HSE06 predicts that RbKC2O2 [Cmcm] (-1.5% uniaxial strain along [010]) (remark: doubtful) has a hole effective mass (harmonic mean over directions) of 2.554 m0.